DFT results

r²SCAN run on diamond cubic elemental silicon (Fd-3m), substitutional Sb impurity neighboring a substitutional C impurity, charge -1, Cs but nearly C3v symmetry, local vibrational mode: the 2nd highest of 2 finished: vibrational frequency in the harmonic approximation = 750 cm^-1, harmonic mode frequency ω (64-site supercell, Brillouin zone sampled at one point) = 710 cm^-1, vibrational frequency in the harmonic approximation with the defect's C labelled as ¹³C rather than ¹²C = 727 cm^-1, harmonic frequency with one ²⁸Si atom 1.89 Å from the defect's C replaced by ³⁰Si = 747 cm^-1